DFT results

r²SCAN run on hexagonal actinium copper phosphide (AcCuP) (space group No. 194) finished: mean atomic volume = 21.8 A^3/atom
r2SCAN+rVV10 run on CsRbPa2S6 (space group Fm-3m) finished: mean atomic volume = 29.0 A^3/atom
GGA-PBE run on rhombohedral La3O2S2 (space group No. 166) finished: formation energy per atom = -2.84 eV/atom
r²SCAN run on trigonal CsPd3TlPb4 intermetallic (space group No. 156) finished: formation energy per atom = -0.24 eV/atom